Calculated properties

Crystal & Symmetry & Functional & Remark & Magnetic moment [Bohr magnetons per atom] \\
\hline
FeNiB2 & Pmc21 & revTPSS & the magnetic order is undecided & 0.0 \\
SiO2 & Fddd & DFT (r2SCAN) & - & 0.0 \\
Al22C14Mn3 & #13 & DFT (r2SCAN) & the magnetic order is undecided & 0.2 \\
Ge3InSbTe5 & #160 & r2SCAN+rVV10 & - & 0.0 \\